Calculated properties

## Ag2HgGeSe2Te2 (Fmm2), +3% uniaxial strain along [100]
PET-MAD-S 1.6 (machine-learned potential) results
remark: without LO-TO splitting
highest-frequency Γ mode without LO–TO splitting: 234 1/cm